Computed values

Mo₂Ir (No. 187); LDA; electronic DOS in a window of about ±0.2 eV centered on the Fermi energy: 0.850 states/eV per atom
Heusler FeCo₂Ga, +2.4% biaxial strain parallel to (001); r2SCAN+SOC; electronic DOS in a window of about ±0.2 eV centered on the Fermi energy: 0.448 states/eV per atom; max. atomic spin moment ms: 2.938 μ_B; magnitude of the largest atomic orbital magnetic moment: 0.041 μ_B